Simulation summary

Within r2SCAN, NbPt$_2$ (space group Immm, orthorhombic) (+1.6% biaxial strain in the (001) plane) is found to have a near-Fermi-level density of states (DOS, window half-width ≈ 0.2 eV) of 0.571 states/eV per atom, a Fermi velocity averaged over the Fermi surface of 6.060 10⁵ m/s, an E$_{strain}$ of 11.93 meV/atom and an average of the two in-plane principal stresses (tension taken as positive) of 7.247 GPa. Au$_3$In (space group Pmmn, orthorhombic) (-2% uniaxial strain along [001]) was studied in PBEsol, where its near-Fermi-level density of states (DOS, window half-width ≈ 0.2 eV) equals 0.321 states/eV per atom and its uniaxial stress σ (positive in tension) equals -1.481 GPa. Sn$_2$CSi$_5$ (space group P-42m, tetragonal) was studied in PBEsol, where its near-Fermi-level density of states (DOS, window half-width ≈ 0.2 eV) equals 0.328 states/eV per atom. Within r2SCAN, Ba$_2$PtZn (space group Amm2, orthorhombic) (on the lattice of Sr2PtZn) is found to have a near-Fermi-level density of states (DOS, window half-width ≈ 0.2 eV) of 0.771 states/eV per atom, a Fermi velocity averaged over the Fermi surface of 3.489 10⁵ m/s, an orientationally averaged unscreened plasma frequency of 3.504 eV and a ρ$_{0λ}$ averaged over transport directions of 17.76 10⁻¹⁶ Ω m². Within BEEF-vdW, Ta$_2$GeSi$_3$ (space group P4mm, tetragonal) is found to have a near-Fermi-level density of states (DOS, window half-width ≈ 0.2 eV) of 0.278 states/eV per atom. RuPtAgAl$_3$ (space group Amm2, orthorhombic) was studied in r2SCAN, where its near-Fermi-level density of states (DOS, window half-width ≈ 0.2 eV) equals 0.455 states/eV per atom, its orientationally averaged unscreened plasma frequency equals 4.461 eV and its ρ$_{0λ}$ averaged over transport directions equals 12.92 10⁻¹⁶ Ω m². Within r2SCAN-L, Nb$_2$Al (space group I4/mmm, tetragonal) is found to have a near-Fermi-level density of states (DOS, window half-width ≈ 0.2 eV) of 1.065 states/eV per atom and a Fermi velocity averaged over the Fermi surface of 2.705 10⁵ m/s. AuNiO2 (space group P63/mmc) was studied in HSE12s, where its near-Fermi-level density of states (DOS, window half-width ≈ 0.2 eV) equals 0.325 states/eV per atom, its spin polarization P close to the Fermi level equals 63.93 % and its largest single-site spin moment (m$_{max}$) equals 1.655 Bohr magnetons. Within r2SCAN, MoPt$_3$Zn$_2$ (space group P4/mmm, tetragonal) is found to have a near-Fermi-level density of states (DOS, window half-width ≈ 0.2 eV) of 0.436 states/eV per atom. PdNi$_2$Sn (space group P4/mmm, tetragonal) was studied in PBEsol (remark: doubtful: the average over energy may be far from the value at the Fermi level itself, and can even change the other way), where its near-Fermi-level density of states (DOS, window half-width ≈ 0.2 eV) equals 0.588 states/eV per atom. Within HSE06, TiNi$_2$Cu (space group P4/mmm, tetragonal) is found to have a near-Fermi-level density of states (DOS, window half-width ≈ 0.2 eV) of 0.255 states/eV per atom and a Fermi velocity averaged over the Fermi surface of 6.404 10⁵ m/s. Ra$_2$LaMoO$_6$ (space group Fm-3m, cubic) was studied in PBEsol+U+SOC, where its near-Fermi-level density of states (DOS, window half-width ≈ 0.2 eV) equals 0.397 states/eV per atom. Au3Si (space group Pm-3m) was studied in r2SCAN+rVV10, where its near-Fermi-level density of states (DOS, window half-width ≈ 0.2 eV) equals 0.342 states/eV per atom, its Fermi velocity averaged over the Fermi surface equals 8.729 10⁵ m/s, its orientationally averaged unscreened plasma frequency equals 6.810 eV and its ρ$_{0λ}$ averaged over transport directions equals 10.20 10⁻¹⁶ Ω m². Within LDA, VRuIrGa (space group F-43m) (at 4.5 GPa) is found to have a near-Fermi-level density of states (DOS, window half-width ≈ 0.2 eV) of 1.112 states/eV per atom, a Fermi velocity averaged over the Fermi surface of 1.748 10⁵ m/s, a spin polarization P close to the Fermi level of 56.20 % and a largest single-site spin moment (m$_{max}$) of 0.665 Bohr magnetons. Within optB88-vdW, Mg$_2$Ge (space group P-62m, hexagonal) is found to have a near-Fermi-level density of states (DOS, window half-width ≈ 0.2 eV) of 0.220 states/eV per atom. Within HSE12, Ta$_5$Rh (space group P4/mmm, tetragonal) (-1% biaxial strain in the (001) plane) is found to have a near-Fermi-level density of states (DOS, window half-width ≈ 0.2 eV) of 0.559 states/eV per atom, an E$_{strain}$ of 2.957 meV/atom and an average of the two in-plane principal stresses (tension taken as positive) of -2.958 GPa. Within HSE06, CoPt$_2$ (space group Immm, orthorhombic) (on the lattice of RhPt2) is found to have a near-Fermi-level density of states (DOS, window half-width ≈ 0.2 eV) of 0.377 states/eV per atom, a spin polarization P close to the Fermi level of -23.25 % and a largest single-site spin moment (m$_{max}$) of 2.458 Bohr magnetons. Within rev-vdW-DF2, TiAu$_2$Cd (space group Fm-3m, cubic) is found to have a near-Fermi-level density of states (DOS, window half-width ≈ 0.2 eV) of 0.580 states/eV per atom and a Fermi velocity averaged over the Fermi surface of 4.637 10⁵ m/s. CaAgZn$_2$Al (space group Imm2, orthorhombic) was studied in HISS, where its near-Fermi-level density of states (DOS, window half-width ≈ 0.2 eV) equals 0.409 states/eV per atom. Ba$_2$Mn$_2$FeCoP$_4$ (space group C222, orthorhombic) (at 6 GPa) was studied in r2SCAN+SOC, where its near-Fermi-level density of states (DOS, window half-width ≈ 0.2 eV) equals 0.636 states/eV per atom. α-W2C (space group P-3m1) was studied in PBEsol, where its near-Fermi-level density of states (DOS, window half-width ≈ 0.2 eV) equals 0.470 states/eV per atom and its Fermi velocity averaged over the Fermi surface equals 6.881 10⁵ m/s. CaLa2Zn (space group P4/mmm) was studied in mBEEF, where its near-Fermi-level density of states (DOS, window half-width ≈ 0.2 eV) equals 0.977 states/eV per atom. Within PBEsol, TaZr2MoP4 (space group Pmm2) (on the lattice of TaNb2MoP4) is found to have a near-Fermi-level density of states (DOS, window half-width ≈ 0.2 eV) of 0.623 states/eV per atom. NbTaSnSe$_6$ (space group P3m1, trigonal) was studied in rVV10, where its near-Fermi-level density of states (DOS, window half-width ≈ 0.2 eV) equals 0.512 states/eV per atom, its Voigt–Reuss–Hill shear modulus equals 23.04 GPa, its Young's modulus (Voigt–Reuss–Hill average) equals 57.97 GPa, its second-order elastic constant C$_{11}$ equals 113.3 GPa, its second-order elastic constant C$_{12}$ equals 29.15 GPa and its second-order elastic constant C$_{13}$ equals 15.84 GPa.